{"compound": "TiIrGe", "space_group": "Pnma", "system": "(010) surface, 7.9 Å film", "method": "r²SCAN+rVV10", "remark": "doubtful: it includes the strain energy of another functional's geometry", "surface energy [J/m²]": 2.27}
{"compound": "Nb2Ru3Al", "space_group": "P4/mmm", "system": "(101) surface, 11.7 Å film", "method": "HSE", "density of states within about 0.2 eV of the Fermi level [states/eV per atom]": 0.306}
{"compound": "Ga8Se3S5", "space_group": "Cm", "method": "rev-vdW-DF2", "electron effective mass [electron masses]": 0.16}
{"compound": "Ti4Ni7Ge6", "space_group": "Im-3m", "system": "Zn substituting for Ni (6-fold site), 1 in 14", "method": "DFT-LDA", "remark": "doubtful: it includes the strain energy of another functional's geometry", "substitution energy [eV]": 1.88}
{"compound": "Cs2PtF6", "space_group": "P-3m1", "system": "(11-20) surface, 9.3 Å film", "method": "r²SCAN", "electron affinity [eV]": 4.07}
{"compound": "Ni-Cu-Al-In compound Ni2Cu3Al2In3", "space_group": "Cm", "method": "DFT-LDA", "remark": "doubtful: it includes the strain energy of another functional's geometry", "energy of mixing from Ni2Cu3Al5 and Ni2Cu3In5 in the Cm structure [meV/atom]": 27.96}
{"compound": "Ti-V-Ir compound Ti2V2Ir", "space_group": "I4/mmm", "system": "(110)-oriented surface, 8.6 Å thin film", "method": "mBEEF", "density of states within about 0.2 eV of the Fermi level [states/eV per atom]": 0.954}
{"compound": "Ca2Pt4NiGe3", "space_group": "P-4m2", "system": "neutral H interstitial, 30-atom cell", "method": "optPBE-vdW", "density of states within about 0.4 eV of the Fermi level [states/eV per atom]": 0.578}
{"compound": "Ti2SiGe3", "space_group": "Pm", "method": "DFT-LDA", "computed band gap [eV]": 0.00}
{"compound": "Ba8ZnGa2", "space_group": "C2/m", "method": "r²SCAN", "density of states within about 0.4 eV of the Fermi level [states/eV per atom]": 0.955, "shear modulus (Hill average) [GPa]": 8.44, "Young's modulus (Hill average) [GPa]": 20.97, "Poisson's ratio (Hill average)": 0.242, "longitudinal speed of sound in a polycrystal [km/s]": 2.338, "transverse speed of sound in a polycrystal [km/s]": 1.365}
{"compound": "HfTiSi2O8", "space_group": "C222", "system": "neutral vacant O site (site 2 of 3), 48-atom cell, μ_i = μ_i(pure element)", "method": "HSE", "formation energy [eV]": 5.83}
{"compound": "zinc telluride ZnTe", "space_group": "P6422", "system": "Br at the Te position, 1-in-12 replacement", "lab value": "undoped ZnTe (F-43m): band gap = 2.3 eV (300 K)", "method": "r²SCAN", "computed widest gap near the Fermi level [eV]": 1.041, "computed gap between filled and empty levels [eV]": 0.000}
{"compound": "In6P4AsSb", "space_group": "P3m1", "system": "neutral Sb-on-In antisite (site 5 of 6), 36-atom cell, from the pure elements", "method": "rev-vdW-DF2", "remark": "doubtful: it includes the strain energy of another functional's geometry", "formation energy [eV]": 1.73}
{"compound": "scandium rhodium nickel boride ScRh2NiB", "space_group": "P4/mmm", "system": "Co at the Rh position, 1-in-12 replacement", "method": "r²SCAN", "density of states within about 0.4 eV of the Fermi level [states/eV per atom]": 0.178}
{"compound": "Fe-Rh-Pd compound Fe3RhPd2", "space_group": "Cmmm", "system": "(100)-oriented surface, 3.8 Å thin film", "method": "PBEsol+SOC", "surface energy [J/m²]": 2.23}
{"compound": "ZrTa2SiC4", "space_group": "P3m1", "method": "GGA-PBEsol", "density of states within about 0.4 eV of the Fermi level [states/eV per atom]": 0.446}